1. Ta₂RuAu (001) surface (P4/nmm): RPBE (remark: on (001), nearest to Au) barrier to splitting gaseous H2O in RPBE 1.72 eV, transition-state energy for splitting H2O in RPBE 1.72 eV
2. Ti₅Si₃N (P6₃/mcm): DFT-r2SCAN volume 13.6 Å³ per atom